Simulation summary

crystal	space group	functional	result
Ge2 S3 Sc6 Si1	No. 12	r2SCAN meta-GGA	Si 3p PDOS per atom integrated over occupied states 3.3; DOS-weighted average of E − EF over occupied Si 3p states -1.76 eV; S 3p PDOS per atom integrated over occupied states 4.8; DOS-weighted average of E − EF over occupied S 3p states -4.69 eV
Al2 Fe1 Mg1 Rh4	No. 123	r2SCAN meta-GGA	Fe 3d PDOS per atom integrated over occupied states 6.4; DOS-weighted average of E − EF over occupied Fe 3d states -3.82 eV; Rh 4d PDOS per atom integrated over occupied states 8.5; DOS-weighted average of E − EF over occupied Rh 4d states -2.73 eV; Al 3p PDOS per atom integrated over occupied states 2.3; DOS-weighted average of E − EF over occupied Al 3p states -3.70 eV
Cu1 In1 S4 Ti1	No. 74	r2SCAN meta-GGA	Cu 3d PDOS per atom integrated over occupied states 9.7; DOS-weighted average of E − EF over occupied Cu 3d states -1.90 eV; In 5s PDOS per atom integrated over occupied states 0.9; DOS-weighted average of E − EF over occupied In 5s states -6.93 eV; In 5p PDOS per atom integrated over occupied states 1.6; Ti 3d PDOS per atom integrated over occupied states 2.5
Fe6 Ge6 Hf1	No. 71	r2SCAN meta-GGA	Ge 4p PDOS per atom integrated over occupied states 3.0; DOS-weighted average of E − EF over occupied Ge 4p states -4.26 eV
C11H14N2O4	P21	r²SCAN+rVV10	N 2p PDOS per atom integrated over occupied states 3.4; occupied N 2p band center relative to the valence band maximum -4.95 eV
Br1 Ca1 Cs2 I3	No. 71	r²SCAN+rVV10	Cs 5p PDOS per atom integrated over occupied states 6.0; occupied Cs 5p band center relative to the valence band maximum -7.05 eV; I 5p PDOS per atom integrated over occupied states 5.7; occupied I 5p band center relative to the valence band maximum -0.72 eV; Br 4p PDOS per atom integrated over occupied states 5.8; occupied Br 4p band center relative to the valence band maximum -1.68 eV
Al1 Co2 Fe2 Ga1 Ni2	No. 115	r2SCAN meta-GGA	Ga 4s PDOS per atom integrated over occupied states 1.3; DOS-weighted average of E − EF over occupied Ga 4s states -8.04 eV; Ga 4p PDOS per atom integrated over occupied states 2.9; DOS-weighted average of E − EF over occupied Ga 4p states -4.31 eV; Al 3p PDOS per atom integrated over occupied states 2.8; DOS-weighted average of E − EF over occupied Al 3p states -4.20 eV
Fe1 H2 O10 P3	No. 14	r²SCAN+U	O 2p PDOS per atom integrated over occupied states 5.0; occupied O 2p band center relative to the valence band maximum -3.01 eV
La2MgAg3Al4	P-4m2	r2SCAN meta-GGA	La 5d PDOS per atom integrated over occupied states 2.2; DOS-weighted average of E − EF over occupied La 5d states -1.80 eV; La 4f PDOS per atom integrated over occupied states 0.1; DOS-weighted average of E − EF over occupied La 4f states -1.41 eV; Ag 4d PDOS per atom integrated over occupied states 9.7; DOS-weighted average of E − EF over occupied Ag 4d states -5.42 eV
C4H4CuN4O6	No. 53	r²SCAN+rVV10	Cu 3d PDOS per atom integrated over occupied states 9.3; occupied Cu 3d band center relative to the valence band maximum -2.27 eV; C 2p PDOS per atom integrated over occupied states 2.4; occupied C 2p band center relative to the valence band maximum -5.42 eV; O 2p PDOS per atom integrated over occupied states 4.5; occupied O 2p band center relative to the valence band maximum -3.81 eV
C1 Rh6 Sc2	No. 225	r2SCAN meta-GGA	Sc 3d PDOS per atom integrated over occupied states 1.8; DOS-weighted average of E − EF over occupied Sc 3d states -2.47 eV; Rh 4d PDOS per atom integrated over occupied states 8.2; DOS-weighted average of E − EF over occupied Rh 4d states -2.74 eV; C 2p PDOS per atom integrated over occupied states 3.1; DOS-weighted average of E − EF over occupied C 2p states -5.99 eV
Mg4 Ru4 Y5	No. 87	r2SCAN meta-GGA	Y 4d PDOS per atom integrated over occupied states 2.1; DOS-weighted average of E − EF over occupied Y 4d states -1.88 eV; Ru 4d PDOS per atom integrated over occupied states 7.8; DOS-weighted average of E − EF over occupied Ru 4d states -1.62 eV
Ag1 Bi1 Cs2	No. 63	r²SCAN+rVV10	Bi 6p PDOS per atom integrated over occupied states 4.5; occupied Bi 6p band center relative to the valence band maximum -0.80 eV
Li3RaAs2	C2/m	r2SCAN meta-GGA	As 4s PDOS per atom integrated over occupied states 1.7; occupied As 4s band center relative to the valence band maximum -9.74 eV; As 4p PDOS per atom integrated over occupied states 4.7; occupied As 4p band center relative to the valence band maximum -1.78 eV
Ag6 Au5 Pd1	No. 71	r2SCAN meta-GGA	Pd 4d PDOS per atom integrated over occupied states 9.5; DOS-weighted average of E − EF over occupied Pd 4d states -2.18 eV; Ag 4d PDOS per atom integrated over occupied states 9.9; DOS-weighted average of E − EF over occupied Ag 4d states -4.57 eV; Au 5d PDOS per atom integrated over occupied states 9.8; DOS-weighted average of E − EF over occupied Au 5d states -4.30 eV
Au2 Pt1 Sr8	No. 12	r2SCAN meta-GGA	Pt 5d PDOS per atom integrated over occupied states 9.6; DOS-weighted average of E − EF over occupied Pt 5d states -3.15 eV; Au 5d PDOS per atom integrated over occupied states 9.9; DOS-weighted average of E − EF over occupied Au 5d states -4.80 eV
Cl6 Hf1 Pu1	No. 12	r²SCAN+rVV10	Cl 3p PDOS per atom integrated over occupied states 5.3; DOS-weighted average of E − EF over occupied Cl 3p states -5.51 eV
C12H12Cl4N2O2U	No. 2	r²SCAN+rVV10	N 2p PDOS per atom integrated over occupied states 3.4; occupied N 2p band center relative to the valence band maximum -6.57 eV; H 1s PDOS per atom integrated over occupied states 0.6; occupied H 1s band center relative to the valence band maximum -5.85 eV; U 6d PDOS per atom integrated over occupied states 1.8; occupied U 6d band center relative to the valence band maximum -2.74 eV
Ga7 In3 Sn2	No. 10	r2SCAN meta-GGA	Ga 4p PDOS per atom integrated over occupied states 1.9; DOS-weighted average of E − EF over occupied Ga 4p states -3.74 eV; Sn 5s PDOS per atom integrated over occupied states 1.4; DOS-weighted average of E − EF over occupied Sn 5s states -6.68 eV; Sn 5p PDOS per atom integrated over occupied states 2.3; DOS-weighted average of E − EF over occupied Sn 5p states -3.17 eV
Dy2 Er1 O6 Rb3	No. 12	r2SCAN meta-GGA	Rb 4p PDOS per atom integrated over occupied states 5.9; occupied Rb 4p band center relative to the valence band maximum -10.00 eV; Dy 5d PDOS per atom integrated over occupied states 1.3; occupied Dy 5d band center relative to the valence band maximum -1.63 eV; Er 5d PDOS per atom integrated over occupied states 1.3; occupied Er 5d band center relative to the valence band maximum -1.61 eV
RhPdPtSn	Pmmm	r2SCAN meta-GGA	Rh 4d PDOS per atom integrated over occupied states 8.4; DOS-weighted average of E − EF over occupied Rh 4d states -2.15 eV; Pd 4d PDOS per atom integrated over occupied states 9.2; DOS-weighted average of E − EF over occupied Pd 4d states -3.09 eV; Pt 5d PDOS per atom integrated over occupied states 9.0; DOS-weighted average of E − EF over occupied Pt 5d states -3.24 eV
Ta3 V8 W1	No. 156	r2SCAN meta-GGA	Ta 5d PDOS per atom integrated over occupied states 4.0; DOS-weighted average of E − EF over occupied Ta 5d states -1.69 eV; V 3d PDOS per atom integrated over occupied states 4.0; DOS-weighted average of E − EF over occupied V 3d states -1.44 eV; W 5d PDOS per atom integrated over occupied states 5.0; DOS-weighted average of E − EF over occupied W 5d states -1.94 eV
In1 Ni1 Ru1 Zr1	No. 216	r2SCAN meta-GGA	In 5s PDOS per atom integrated over occupied states 1.1; DOS-weighted average of E − EF over occupied In 5s states -6.84 eV; In 5p PDOS per atom integrated over occupied states 2.4; DOS-weighted average of E − EF over occupied In 5p states -3.39 eV
Hf1 Pd4 Sc3	No. 166	r2SCAN meta-GGA	Sc 3d PDOS per atom integrated over occupied states 1.7; DOS-weighted average of E − EF over occupied Sc 3d states -2.43 eV; Hf 5d PDOS per atom integrated over occupied states 2.9; DOS-weighted average of E − EF over occupied Hf 5d states -2.88 eV; Pd 4d PDOS per atom integrated over occupied states 9.2; DOS-weighted average of E − EF over occupied Pd 4d states -3.82 eV